We ran r²SCAN on Zr₄N₃ (zirconium nitride) (#12) and found that its net spin moment is 0.0 μB/atom. We ran r2SCAN+rVV10 on a film of cadmium telluride (110) [F-43m] on magnesium silicide (110) [Fm-3m] and found that its interfacial work of separation is 1.26 J/m^2, its shortest distance across the interface is 2.59 Å and its interface dipole Δ is 0.311 eV. We ran r2SCAN+rVV10 with HSE06 band edges on a film of Ba₂ZnN₂ (001) [I4/mmm] on AgLaOS (001) [P4/nmm] and found that its Ev(Ba₂ZnN₂) - Ev(AgLaOS) is 0.989 eV and its Ec(Ba₂ZnN₂) - Ec(AgLaOS) is -0.221 eV. We ran r2SCAN+rVV10 on a stack of two TcO₃F monolayers and found that its work of adhesion is 0.276 J/m^2, its tangential interface stiffness (Kt) is 44.6 GPa/nm and its interlayer gap between outermost atomic planes is 1.07 Å. We ran r2SCAN+rVV10 on a film of silver chloride (100) [Fm-3m] on strontium titanate (100) [Pm-3m] and found that its interfacial work of separation is 1.09 J/m^2, its shortest distance across the interface is 2.57 Å and its interface dipole Δ is 0.294 eV. When a film of potassium hydride (100) [Fm-3m] on magnesium selenide (100) [Fm-3m] is calculated with r2SCAN+rVV10 with HSE06 band edges, the Ev(KH) - Ev(MgSe) is -1.82 eV and the Ec(KH) - Ec(MgSe) is 0.146 eV. When Pm-3m NiAl(110) on Pm-3n V3Ge(110) is calculated with r2SCAN+rVV10, the interfacial work of separation is 4.30 J/m^2, the shortest distance across the interface is 2.47 Å and the contact potential difference V_CPD is 0.920 eV. We ran r2SCAN+rVV10 on a film of cobalt (111) [Fm-3m] on diyttrium carbide (0001) [R-3m] and found that its interfacial work of separation is 3.67 J/m^2, its shortest distance across the interface is 2.71 Å and its contact potential difference V_CPD is 1.31 eV. When a-ZrO₂ with a HfPb overlayer is calculated with r2SCAN with HSE06 band edges (remark: a learned potential made the glass; doubtful), the p-type Schottky barrier height is 4.27 eV. When Pnnm FeAs2(101) on Pm-3m BaZrO3(100) is calculated with r2SCAN+rVV10, the interfacial work of separation is 1.21 J/m^2, the shortest distance across the interface is 1.95 Å and the interface dipole Δ is 1.61 eV. We ran r2SCAN+rVV10 on a film of cesium bromide (110) [Pm-3m] on arsenic triselenide (010) [P2₁/c] and found that its interfacial work of separation is 0.300 J/m^2, its shortest distance across the interface is 3.35 Å and its interface dipole Δ is -0.404 eV. When a film of boron arsenide (110) [F-43m] on Ca₄Bi₂O (001) [I4/mmm], fit 2 is calculated with r2SCAN+rVV10 with HSE06 band edges, the Ev(BAs) - Ev(Ca₄Bi₂O) is -0.807 eV and the Ec(BAs) - Ec(Ca₄Bi₂O) is 0.0244 eV.